DFT results

cubic strontium fluoride, -0.5% biaxial strain parallel to (110)
functional: r²SCAN
lowest zone-center optical phonon frequency (negative if imaginary): 221.7 cm⁻¹
⟨ε_∞⟩: 2.163
experiment: unstrained SrF2 (Fm-3m): electronic permittivity 2.08 (square of refractive index, labelled sodium D line)

CTi3O8 in R3m, No. 160
functional: SevenNet-l3i5+D3(BJ) (machine-learned potential)
lowest zone-center optical phonon frequency (negative if imaginary): -171.5 cm⁻¹

YGaAl2N4 in Pm, No. 6
functional: MACE-MPA-0 (machine-learned potential)
lowest zone-center optical phonon frequency (negative if imaginary): 105.7 cm⁻¹

Co2IrSi6 in I4/mmm, No. 139
functional: SevenNet-0 (machine-learned potential)
lowest zone-center optical phonon frequency (negative if imaginary): 82.04 cm⁻¹

ordered W0.5Mo0.5O2 in P-6m2, No. 187, -1% biaxial strain parallel to (0001)
functional: PET-OMat-S+D3(BJ) (machine-learned potential)
lowest zone-center optical phonon frequency (negative if imaginary): 22.36 cm⁻¹

BaPbSn2O6 in P4/mmm, No. 123
functional: PBE
lowest zone-center optical phonon frequency (negative if imaginary): -81.66 cm⁻¹
⟨ε_∞⟩: 5.513
zero-frequency electronic refractive index (directional average): 2.348

silver orthovanadate (Ag3VO4) in C2/c, No. 15, -1.5% biaxial strain parallel to (001)
functional: r²SCAN
lowest zone-center optical phonon frequency (negative if imaginary): 41.30 cm⁻¹
⟨ε_∞⟩: 5.814
zero-frequency electronic refractive index (directional average): 2.411

Sr2TiRuO6 in I4/m
functional: MACE-MPA-0 (machine-learned potential)
lowest zone-center optical phonon frequency (negative if imaginary): 12.23 cm⁻¹